{"compound": "quartz (SiO2)", "space_group": "P3_221, #154", "system": "Mg dopant on a Si site next to a K interstitial (Mg_Si–K_i), charge 0, spin 1/2, about C1 symmetry, nucleus: O with 1 Si at 1.63 Å and 1 Mg at 1.88 Å, with the most spin", "method": "PBEsol on HSE06 geometries", "remark": "HSE06, which gave the structure, may spread the hole too far", "isotropic hyperfine parameter a for ¹⁷O [MHz]": -28.0, "A_dip(¹⁷O) (A∥ = A_iso + 2A_dip) [MHz]": -76.4, "nuclear quadrupole coupling constant of ¹⁷O [MHz]": -7.05, "spin density integrated over the atom's Voronoi cell [electrons]": 0.496}
{"compound": "monoclinic ZrO2", "space_group": "P21/c", "system": "Te on O's site, charge -1, spin 1/2, on the O site with 3 Zr at a mean 2.09 Å, about C1 symmetry, nucleus: O with 4 Zr at 2.14 to 2.23 Å, 2.14 Å from the atom with the most spin", "method": "DD-PBE0 on HSE06 geometries", "isotropic hyperfine parameter a for ¹⁷O [MHz]": 1.64, "A_dip(¹⁷O) (A∥ = A_iso + 2A_dip) [MHz]": -3.12, "nuclear quadrupole coupling constant of ¹⁷O [MHz]": -0.95, "spin density integrated over the atom's Voronoi cell [electrons]": 0.039}
{"compound": "monoclinic Ga2O3", "system": "Li dopant on a Ga site (LiGa), charge 0, spin 1, on the Ga site with 4 O at a mean 1.84 Å, about C1 symmetry, nucleus: O with 1 Li at 1.97 Å and 2 Ga at 2.02 Å, with the most spin", "method": "DFT-HSE06", "isotropic hyperfine parameter a for ¹⁷O [MHz]": -24.2, "A_dip(¹⁷O) (A∥ = A_iso + 2A_dip) [MHz]": -67.1, "nuclear quadrupole coupling constant of ¹⁷O [MHz]": -14.7, "η_Q": 0.21, "spin density integrated over the atom's Voronoi cell [electrons]": 0.923, "PAW-sphere s spin population of the atom [electrons]": 0.013}
{"compound": "zircon-type HfSiO4", "system": "La dopant on a Hf site next to a H interstitial (La_Hf–H_i), charge +1, spin 1/2, about C1 symmetry, nucleus: O with 1 Si at 1.66 Å and 2 Hf at 2.19 to 2.30 Å, 2.24 Å from the atom with the most spin", "method": "DFT-HSE06", "remark": "the defect's images may have set the spin's place", "isotropic hyperfine parameter a for ¹⁷O [MHz]": -55.5, "A_dip(¹⁷O) (A∥ = A_iso + 2A_dip) [MHz]": -59.2, "spin density integrated over the atom's Voronoi cell [electrons]": 0.354, "PAW-sphere s spin population of the atom [electrons]": 0.009, "p-projected spin magnetization within the atom's PAW sphere [electrons]": 0.306}